Computed values

compound & space group & system & method & remark & result \\
\hline
antipolar orthorhombic (Pbca) HfO2 doped with 12.5 cat.% Ti & - & epitaxial constraint: polar phase (001), biaxial strain -2%, orientation of lowest energy for this phase, 1 SQS, Hf28Ti4O64 & DFT-LDA & not checked against measurements & total energy relative to the ferroelectric orthorhombic (Pca2_1) film -43.4 meV per formula unit \\
hcp titanium & - & vacancy-assisted diffusion of substitutional Pd on Ti sites, path: the lowest for long-range travel within one plane & RPBE & - & migration barrier 0.68 eV \\
m-hafnium(IV) oxide & - & Lu_Hf–Lu_Hf center, N↑ − N↓ equivalent to 1 μB at q = +1 and 0 μB at q = 0 & r2SCAN meta-GGA & one charge would lose its carrier to a band & offset ΔQ of the potential energy curve minima for charge states +1 and 0 2.94 amu^½ Å; largest atom displacement on changing charge state, +1/0 0.31 Å \\
zinc-blende GaP & F-43m & Hg on Ga's site, net spin 1 μB at charge 0 and 0 μB at charge -1 & DD-r2SCAN & depends on the cell's size; such values missed their lab check & photon energy of vertical emission on electron capture at charge 0, if radiative 2.04 eV; vertical defect-to-conduction-band transition energy, initial charge -1 2.16 eV; vertical transition energy for radiative hole capture, initial charge state -1 0.19 eV; vertical absorption energy for exciting a valence band electron to the defect at charge 0 0.31 eV \\
amorphous In-Zn mixed oxide with a molar In-to-Zn ratio of 1:3 & - & In atom (bonded to 6 O; 3.94 Å from the defect) at an O vacancy (charge +2; the missing O was bonded to 1 In and 4 Zn; nearest metals Zn at 2.0 Å, Zn at 2.1 Å, Zn at 2.3 Å, In at 2.4 Å and Zn at 3.0 Å) & r2SCAN meta-GGA & not checked against measurements; a learned potential made the glass; includes a lasting rearrangement of the glass; without the cell's charged background, about 0.2 eV higher per unit of positive charge; with the core hole its sign may differ & initial-state chemical shift of the In 1s binding energy from its mean in the defect-free film -0.07 eV; In 1s binding energy shift without final-state effects, relative to the same atom in the absence of the defect 0.00 eV \\
solid AlF3 & R-3c & etch reaction AlF3(s) + 2 CH3COOH(g) → AlF(CH3COO)2(g) + 2 HF(g) & HSE06-D3(BJ)//r2SCAN+rVV10 & only r2SCAN+rVV10 has a lab check's verdict & overall ΔE per removed atom 2.70 eV \\
adsorbed SiHCl2 on NiSi(111) (mixed Ni/Si termination, CH2CHCH2 precoverage 1.7 nm⁻²) & - & 1.16 nm² surface supercell & optB88-vdW//rev-vdW-DF2 & the same calculation in rev-vdW-DF2 missed its lab check on clean surfaces & formation energy taking HCl(g), SiH4(g) and H2(g) as reference states -2.85 eV; change in adsorption energy relative to the clean surface (positive = weaker binding) -0.09 eV \\
reaction Pt(PF3)* → Pt* + PF3* on Si-terminated PtSi(011) (axes b < a < c) precovered with 10.1 Si per nm² & - & 1.58 nm² surface supercell & harmonic transition-state theory on RPBE//rev-vdW-DF2 & the surface itself rearranges; the saddle has no imaginary mode on a rigid slab & log10 of the backward rate constant in site⁻¹ s⁻¹ at 300 °C and unit coverages 8.0 \\
reaction Ni(iPr-dad)2* → Ni(CH3CH(CH3)NCHCHNC(CH3)CH3)(iPr-dad)* + H* on Al/Ni-terminated NiAl(110) precovered with 8.5 H per nm² & - & 1.64 nm² cell, iPr-dad: 1,4-diisopropyl-1,4-diazabutadiene & harmonic transition-state theory on r2SCAN+rVV10//rev-vdW-DF2 & the same calculation in rev-vdW-DF2 missed its lab check on clean surfaces' barriers; may be too fast, as any rise to the separated fragments isn't counted & log10(kf/s⁻¹) at 200 °C 8.0; log10(kf/s⁻¹) at 300 °C 8.7; log10(kf/s⁻¹) at 400 °C 9.3 \\
C (carbon) & Fd-3m & brittle cleavage on a (111) plane containing an interstitial hydrogen layer, hydrogen sheet concentration 9.12/nm², equivalent to 1 in every 2 primitive planar cells, neutral supercell, split at an interlayer distance of 1.54 Å & PBEsol on rescaled r2SCAN geometries & not checked against measurements; may be of another magnetic state; may depend on the slab's thickness; the guests' form in the crystal is probably only metastable; less certain, as the guest may lift the face's reconstruction & change in relaxed cleavage energy per hydrogen atom (energy of segregation from the crystal to the cleaved surface, negative means embrittlement) -4.73 eV; relative change in relaxed cleavage energy compared with the pristine crystal -90.0 %; relaxed work of separation W_sep (both surfaces combined) 0.770 J m-2 \\
silanol-terminated alpha-quartz SiO2 (0001) surface, 9.7 OH nm⁻², all geminal & - & etch step (*O)SiF3 + HF(g) + HF(g) → *OH + HF(g) + SiF4(g) (HF breaking the last Si-O back bond, with a second HF as the proton's relay; once the site has reacted with 1 HF), surface unit cell of 1.44 nm² & rev-vdW-DF2//r2SCAN+rVV10 & r2SCAN+rVV10 missed its lab check on barriers; a higher saddle may lie on the way; other bonds change too; the saddle covers only a later part of the step; the saddle covers only part of the step & Ea,reverse relative to an intermediate 0.51 eV \\
ZnTe (zinc telluride) & F-43m & P_Zn center, 1×10²⁰ cm⁻³ of defects in the +1 charge state, neglecting phonon-carrier scattering & PBEsol (partly with r2SCAN force constants) + T-matrix and Boltzmann transport & the same calculation in r2SCAN missed its lab check on dopants that give free carriers; the defect's scattering is probably a little low; from a small supercell, whose images affect the defect strongly & lattice thermal conductivity at 300 K with a boundary scattering length of 20 nm 2.20 W m⁻¹ K⁻¹; lattice thermal conductivity at 300 K with a boundary scattering length of 100 nm 3.82 W m⁻¹ K⁻¹; lattice thermal conductivity at 300 K with a boundary scattering length of 1000 nm 5.79 W m⁻¹ K⁻¹ \\